Computed values

Crystal; System; Theory; Remark; Solution energy (taking up HF and NH3 and giving off H2O) [eV per N]; Magnitude of the doping-induced change in the vacuum-level step [eV]
freestanding HfO2 membrane with (-111) faces and 6 cation layers, derived from the monoclinic P21/c polymorph; bare, doped with 1 N for O and 1 F for O per 44 Å² cell, dopants in the middle layers; LDA on r2SCAN+rVV10 geometries; not checked against measurements; 1.676; 0.11